Calculated properties

Compound, System, Method, Remark, "Average back-bond ICOHP to Si before surface modification (bonds that stay intact, surface Si that receives 1 added N) [eV]", "⟨ICOHP⟩ of intact Si–Si backbonds, after modification, surface Si with 1 added N [eV]"
"N adsorbed on clean Si(100)-p(2×2) with tilted dimers, 13.5 atoms/nm²", A = 1.18 nm² per surface cell, r2SCAN+rVV10, "a rebuilt layer, which a real surface needn't reach; from a provisional projection", -5.42, -3.59